First-principles data

Q: What does LDA give for (Sr, Hf) co-substituted perovskite BaTiO<sub>3</sub> (4 Sr on Ba sites and 4 Hf on Ti sites per 8 formula units) (SG P1, 1 SQS cell, unstressed, pc axes a ≤ b ≤ c) (remark: not checked against measurements; the cell is polar, so this may be a frozen ferroelectric's response; includes local shifts around the defects)?
A: The ionic polarization P<sub>ion</sub> (nominal charges) is 7.5 μC/cm².

Q: What does GGA-PBEsol give for Gd/F co-substituted rutile TiO<sub>2</sub> (1 Ti-site Gd and 1 O-site F per 16 f.u.) (most stable configuration found, cell and ions fully relaxed, Cm symmetry, ideal rutile axes (a ≤ b)) (remark: not checked against measurements; the rutile cell can't hold a distortion that may lower it; the cell is polar, so this may be a frozen ferroelectric's response; undoped rutile TiO2 comes out much too soft; includes local shifts around the defects)?
A: The ionic polarization P<sub>ion</sub> (nominal charges) is 9.5 μC/cm².

Task: estimate the LDA result for RP-phase Sr<sub>4</sub>Ti<sub>3</sub>O<sub>10</sub> with 4 Ba_Sr per 2 f.u. (lowest-energy arrangement found, stress-free, space group I4/mmm, axes of the ideal Ruddlesden-Popper cell with a ≤ b) (remark: not checked against measurements; functionals disagree on whether it's polar; includes local shifts around the defects).
Answer: ionic polarization P<sub>ion</sub> (nominal charges) 0.0 μC/cm²

Task: estimate the LDA result for a (110)-oriented BaTiO<sub>3</sub>/BaSnO<sub>3</sub> perovskite superlattice (3 and 1 cation planes in turn, stress-free, space group Pmm2, pseudocubic axes a ≤ b) (remark: not checked against measurements; the cell is polar, so this may be a frozen ferroelectric's response).
Answer: ionic polarization P<sub>ion</sub> (nominal charges) 15.0 μC/cm²

Q: What does r2SCAN+rVV10 give for Y/Cl co-substituted rutile TiO<sub>2</sub> (1 Ti-site Y and 1 O-site Cl per 16 f.u.) (most stable configuration found, cell and ions fully relaxed, Cm symmetry, ideal rutile axes (a ≤ b)) (remark: not checked against measurements; the rutile cell can't hold a distortion that may lower it; the cell is polar, so this may be a frozen ferroelectric's response; undoped rutile TiO2 comes out much too soft; includes local shifts around the defects)?
A: The ionic polarization P<sub>ion</sub> (nominal charges) is 22.2 μC/cm².

Task: estimate the r2SCAN+rVV10 result for Sr-site-substituted SrTiO<sub>3</sub> in the perovskite structure (2 Pb per 8 f.u.) (single SQS, zero stress, space group Pm, pseudocubic axes a ≤ b ≤ c) (remark: not checked against measurements; the cell is polar, so this may be a frozen ferroelectric's response; omits the quantum motion that keeps real SrTiO3 non-polar; includes local shifts around the defects).
Answer: ionic polarization P<sub>ion</sub> (nominal charges) 20.1 μC/cm²

Task: estimate the r2SCAN+rVV10 result for K-doped perovskite BaTiO<sub>3</sub> with 1 V_O (2 K_Ba per 8 f.u.) (most favorable arrangement found, cell and ions relaxed, space group Cm (No. 8), referred to pseudo-cubic axes a ≤ b ≤ c) (remark: not checked against measurements; the cell is polar, so this may be a frozen ferroelectric's response; includes local shifts around the defects).
Answer: ionic polarization P<sub>ion</sub> (nominal charges) 22.4 μC/cm²

Q: What does GGA-PBEsol give for (Na, Ta) co-substituted perovskite BaTiO<sub>3</sub> (1 Na on Ba sites and 1 Ta on Ti sites per 8 formula units) (unstressed Cm phase, single quasi-random configuration, pseudocubic frame with a ≤ b ≤ c) (remark: not checked against measurements; the cell is polar, so this may be a frozen ferroelectric's response; includes local shifts around the defects)?
A: The ionic polarization P<sub>ion</sub> (nominal charges) is 20.9 μC/cm².